First-principles data

Crystal  Symmetry  Theory  Remark  ΔE_mix vs. I4/mmm MgPd2Zn and I4/mmm MgAu2Zn [meV per atom]
Mg3Pd2Au4Zn3  Imm2  PBEsol  doubtful: the cell and its end members may not have kept one structure  5.966